First-principles data

- low-density amorphous InGaZnO₄ (5.53 g/cm³), In atom (bonded to 5 O and 1 H; to 6 O without the defect; 1.96 Å from the defect) at an O vacancy holding one H (charge +1; as H on metal; the missing O was bonded to 2 In and 1 Zn; nearest metals In at 2.1 Å, In at 2.1 Å, Zn at 2.7 Å, Zn at 3.6 Å and Zn at 3.6 Å): r²SCAN (remark: such values missed their lab check, which had only other elements; a learned potential made the glass) ¹¹⁵In nuclear quadrupole coupling constant (C_Q) -116 MHz, electric field gradient asymmetry parameter 0.62
- amorphous phase of In-Ga-Zn-O with 10:1:1 cation stoichiometry, In atom (bonded to 5 O at 2.05 to 2.20 Å), melt-quench model no. 2, without defects: HSE06 on r2SCAN geometries (remark: such values missed their lab check, which had only other elements; a learned potential made the glass; the sign means little, as η is near 1) ¹¹⁵In nuclear quadrupole coupling constant (C_Q) 224 MHz